DFT results

Ca3Zn2Cd2 (Immm) by optB88-vdW -> DOS within ~0.4 eV of E_F 0.660 states/eV per atom, ΔE_mix vs. Immm Ca3Zn4 and Immm Ca3Cd4 -2.620 meV per atom
Ge2BiGaTe5 (R3m) by OFR2 -> DOS within ~0.4 eV of E_F 0.341 states/eV per atom
PdZrWSe6, As-on-Se substitution (As_{Se}) (site 4 of 6) in a sheet, substitution level 1/18 by r2SCAN meta-GGA -> DOS within ~0.4 eV of E_F 0.255 states/eV per atom
HfZr3N2 (P-3m1), neutral missing Hf atom (v_{Hf}), simulation box of 36 atoms by HSE06 hybrid DFT -> DOS within ~0.4 eV of E_F 0.515 states/eV per atom
LaNiGa (P6_3/mmc), neutral missing Ga atom (v_{Ga}), simulation box of 24 atoms by WC -> DOS within ~0.4 eV of E_F 0.945 states/eV per atom
Ti3AlC (Pm-3m) by DFT (PBEsol) -> DOS within ~0.4 eV of E_F 0.666 states/eV per atom
CoSbTe (P2_1/c) by OFR2 (remark: doubtful: the average over energy may be far from the value at the Fermi level itself, and can even change the other way) -> DOS within ~0.4 eV of E_F 0.319 states/eV per atom
NbMo2Se4Te2, Bi-on-Mo substitution (Bi_{Mo}) (next to 6 Se) in a sheet, substitution level 1/6 by DFT-LDA -> DOS within ~0.4 eV of E_F 0.543 states/eV per atom
Sc3PdGa5 (P31m), neutral Sc vacancy, 27-atom cell by r2SCAN+D3(BJ)-ATM -> DOS within ~0.4 eV of E_F 0.332 states/eV per atom
Mg3Ni2Ga (Fd-3m) by DFT (PBEsol) -> DOS within ~0.4 eV of E_F 0.459 states/eV per atom
Ag2HgSnSe2Te2 (Fmm2) by mBEEF -> DOS within ~0.4 eV of E_F 0.127 states/eV per atom
Pt6Ni5Al (C2/m) by AM05 -> DOS within ~0.4 eV of E_F 1.362 states/eV per atom, spin polarization near the Fermi level -34.78 %, largest local magnetic moment (spin contribution) 0.645 μ_B
Ca2Pt3PdSi4 (C222), neutral Si interstitial, 30-atom cell by r2SCAN meta-GGA -> DOS within ~0.4 eV of E_F 0.346 states/eV per atom
Sc3URe8 (P3m1) by r2SCAN meta-GGA -> DOS within ~0.4 eV of E_F 0.811 states/eV per atom, spin polarization near the Fermi level 3.66 %, largest local magnetic moment (spin contribution) 1.778 μ_B
6R-TaS2 (R3m), Lu substituting for Ta (site 1 of 2), 1 in 8 by HSE06+D3(BJ) -> DOS within ~0.4 eV of E_F 0.320 states/eV per atom
Zr4PtCu (P4/mmm), Al substituting for Pt, 1 in 4 by r2SCAN meta-GGA -> DOS within ~0.4 eV of E_F 0.710 states/eV per atom